DFT results

orthorhombic Mo₂RuB₂ (Pnnm), geometry optimized at the r²SCAN level, axis convention c < a < b by r²SCAN => ρλ along the a axis at constant λ 20.8 ×10⁻¹⁶ Ω m², ρ₀λ product along b (constant mean free path approximation) 11.6 ×10⁻¹⁶ Ω m², product of bulk resistivity and electron mean free path for current along c, with constant mean free path 8.95 ×10⁻¹⁶ Ω m², resistivity times electron mean free path (same λ for all states, from the directional mean of the conductivity) 12.2 ×10⁻¹⁶ Ω m²
Zr(NMe2)4 adsorbed on bare Si0.5Ge0.5(100), with buckled dimers (p(2×2)), molecular adsorbate, areal density 0.82 nm⁻² by ωB97M-V//r2SCAN+rVV10 (remark: the same calculation in r2SCAN+rVV10 missed its lab check; one random arrangement of the alloy) => E_slab+ads − E_slab − E_ads,free -4.63 eV
hydroxylated m-HfO₂(-111) with terminal and bridging OH coverages of 2.3 and 2.3 nm⁻², C atom (bonded to 2 F and 2 C; one of 4 alike) of intact adsorbed octafluorocyclobutane, surface concentration Γ = 0.76 nm⁻² by r2SCAN on r2SCAN+rVV10 geometries => Bader effective charge of carbon in the ground state 1.31 e, final-state Bader charge of C, including the core-hole charge 0.41 e, Bader electrons gained by the adsorbate upon core-hole creation (overestimates the charge transfer) 0.07, CLS_max − CLS_min for C 1s over like atoms (initial state) 0.23 eV
amorphous InGa₃Zn₂O₈ with an amorphous HfO₂ overlayer, Hf atom (bonded to 6 O at 2.02 to 2.29 Å; 2.2 Å from the defect's centre; 5.0 Å into the amorphous HfO2 from the interface) at an O vacancy (charge +2; 5.8 Å into the amorphous HfO2 from the interface) in a stack by r2SCAN ΔSCF on HSE06 geometries (remark: atoms' shifts narrowly missed their lab check; one small model of the interface; the frozen core made Hf's shifts 21% too large in test molecules) => Hf 4f XPS peak shift toward higher binding energy from the average position inside the amorphous HfO₂ before the defect is introduced 0.18 eV
w-GaN:La with La at 8.33% of cation sites, (0001) film, -2% biaxial strain, one Ga₄₄La₄N₄₈ SQS by r2SCAN+rVV10 (remark: not checked against measurements) => κ_⊥ (static, perpendicular to c, fixed strain) 10.68, static dielectric constant along c at fixed strain 12.19
diamond-cubic germanium, divacancy (V(Ge)–V(Ge)), at the measured lattice, charge -3, spin 1/2, about C1 symmetry, nucleus: Ge with 3 Ge at 2.49 to 2.53 Å, 4.28 Å from the atom with the most spin by DD-PBE0 on HSE06 geometries (remark: probably depends on the cell's size; sensitive to the k-mesh; rough, as it's sensitive to the k-mesh; the isotropic part lacks core polarization) => ⁷³Ge Fermi contact hyperfine interaction -13.4 MHz, ⁷³Ge dipolar hyperfine constant T (A∥ = a_iso + 2T) -1.07 MHz
low-density amorphous InGaZnO₄ (5.24 g/cm³), In atom (with a share of the trapped electrons; neighbours O at 2.27, 2.41 and 2.46 Å; nearest metal Ga at 3.30 Å; 2.51 Å from the defect) at interstitial H (charge -1; as a hydroxyl; nearest metals Zn at 2.5 Å, In at 2.5 Å, In at 2.6 Å, Zn at 2.6 Å and In at 3.6 Å) by r²SCAN (remark: such values missed their lab check, which had only other elements; a learned potential made the glass; metals trap two of the electrons, and in HSE06 such forms are almost never as stable as charge +1; includes a lasting rearrangement of the glass; the sign means little, as η is near 1) => ¹¹⁵In NMR quadrupolar coupling parameter C_Q 210 MHz, asymmetry parameter of the nuclear quadrupole interaction 0.88
wet-etch step in which aqueous HF₂⁻ breaks the In-N bond of the InN cluster model In(OH)F(H₂O)-NHIn(OH)₂(H₂O), 3 additional explicit H₂O, etchant at 1 mol L⁻¹, path starting with binding of the new group at the metal center by r2SCAN-D4/SMD//B3LYP-D4 (remark: this method missed its lab check; the change with temperature is unreliable; the metal has fewer neighbors than in many solids, so may react far more easily than its film; the metal may hold too few waters; ωB97M-V's barriers on metals are below measured ones; forms with a further bridge, which can be much lower, were left out) => log10(k_Eyring/s⁻¹) per bond at 80 °C with 1 mol/L etchant 2.4
CH₃CH(CH₃)CH(CH₃)CH₃ adsorbed on the Al-terminated RuAl(100) surface by rev-vdW-DF2 => ΔZPE of adsorption -0.02 eV, sum of net atomic Bader charges over the adsorbate -0.11 e, Δφ on adsorption at 1.07 nm² per adsorbate -0.25 eV, highest adsorbate normal-mode frequency (harmonic approximation) 3021 1/cm
β-Si₃N₄(0001), surface coverage 6.0 NH₂ nm⁻² and 6.0 NH nm⁻², reaction N-GaMe2* + NH3 → N-GaMe(NH2)* + CH4 (co-reactant's ligand exchange; following N-H* + GaMe3 → N-GaMe2* + CH4; the grafted Ga is bonded to one N and one NH2 of the surface), slab model with a 1.50 nm² lateral cell by r2SCAN+rVV10 (remark: not checked against measurements) => E_ads before reaction (negative = bound) -0.46 eV, net reaction energy including product desorption, from separated reactants to separated products -0.60 eV, reaction energy ΔE, separated reactants → separated products, at the most favorable site found -0.89 eV, reaction energy to the adsorbed product state, referenced to the separated reactants, before desorption -0.77 eV, product desorption energy 0.17 eV
bond scission of adsorbed CH₄ that gives CH₃* and H* on molybdenum (111) by RPBE//rev-vdW-DF2 (remark: not checked against measurements) => reaction energy with each species adsorbed separately -0.09 eV
non-crystalline In–Ga–Zn oxide with [In]:[Ga]:[Zn] = 5:1:3, O atom (bonded to 1 In, 1 Ga and 1 Zn at 1.83 to 2.15 Å), undefected host, quenched structure no. 3 by HSE06 on r2SCAN geometries (remark: such values missed their lab check; a learned potential made the glass) => C_Q(¹⁷O) 3.46 MHz
N segregated to the Rh(111)/Ru(0001) coherent interface, energetically preferred site, coverage of one solute per 0.75 nm², surface cells matched 1:1, misorientation 0°, Ru in-plane strains -0.6% and -0.6% by r²SCAN (remark: an idealized interface, with no sites tried inside the Ru) => shortest N-Rh distance from the solute 1.99 Å, Bader charge of the nitrogen solute -0.92 e, V_Vor(N solute) 8.1 Å³
wurtzite GaN alloyed with Zn and Hf at 16.7% and 16.7% of the cation sites, respectively, (0001) film, +2% biaxial strain, one Ga₃₂Zn₈Hf₈N₄₈ SQS by r2SCAN+rVV10 => density 6.854 g cm⁻³, effective polar phonon wavenumber perpendicular to c 495 1/cm, effective polar optical phonon frequency parallel to the c axis 408 1/cm
W(110) with 8.0 F/nm² on the terrace, etch step *WF3 + *F → WF4(g) (the W is an adatom, and takes F from the terrace), periodic surface cell, 1.13 nm² in area by transition-state theory on RPBE//r2SCAN+rVV10 (remark: not checked against measurements; a higher saddle may lie on the way; the products lie above the transition state) => log10(k/s⁻¹) for barrier crossing at 25 °C -3.6, log10(k/s⁻¹) for barrier crossing at 250 °C 3.5, log10(k/s⁻¹) for barrier crossing at 600 °C 7.2
gas-phase EI fragmentation Ru(OAc)₂ + e⁻ → [OAc]⁺ (rearrangement ion) + Ru(OAc) + 2e⁻ by B2GP-PLYP-D3(BJ)//ωB97X-D3(BJ) (remark: not checked against measurements) => thermochemical reaction threshold ΔE(0 K) 12.11 eV